First-principles data

LDA gives 6H-BaFeO3 [P63/mmc] a N(E) within ~0.4 eV of EF of 0.308 states/eV per atom, a spin polarisation near the Fermi level of -34.32 % and a maximum local spin moment of 3.448 Bohr magnetons. PBEsol predicts that Pb_{Pt} in CaPt2O4 [P42/mmc] (1-in-8 replacement) has a N(E) within ~0.4 eV of EF of 0.634 states/eV per atom. r2SCAN gives Cr_{V} (site 1 of 3) in V5Ni [C2/m] (1-in-20 replacement) a N(E) within ~0.4 eV of EF of 1.151 states/eV per atom. BEEF-vdW predicts that ScPtAg [P21/m] has a N(E) within ~0.4 eV of EF of 0.526 states/eV per atom. PBEsol gives a neutral Pd-on-Hf antisite in HfPdNiAl [P-3m1] (32-atom cell) a N(E) within ~0.4 eV of EF of 0.553 states/eV per atom. PBEsol predicts that Zn_{Mg} in Mg2ScPd [Cmcm] (1-in-12 replacement) has a N(E) within ~0.4 eV of EF of 0.627 states/eV per atom. MVS predicts that a neutral H interstitial in Sc3Ru3Ge2Si [P-62m] (27-atom cell) has a N(E) within ~0.4 eV of EF of 0.311 states/eV per atom. vdW-DF-C09 gives Co substituting for Ir in BaIr2RhGa4 [R-3m] (1 in 8) a N(E) within ~0.4 eV of EF of 0.458 states/eV per atom. PBEsol predicts that Ta_{Mo}[0] in Ta2Mo [I4/mmm] (27-site supercell) has a N(E) within ~0.4 eV of EF of 0.958 states/eV per atom. HSE06 gives V_{Cd}[0] (site 3 of 3) in Rh2Cd5 [Pbam] (28-site supercell) a N(E) within ~0.4 eV of EF of 0.267 states/eV per atom. GAM gives NbVSb4 [Cm] a N(E) within ~0.4 eV of EF of 0.429 states/eV per atom. optPBE-vdW predicts that a neutral Ru-on-Ta antisite in TaRuSi [Pnma] (24-atom cell) has a N(E) within ~0.4 eV of EF of 0.563 states/eV per atom.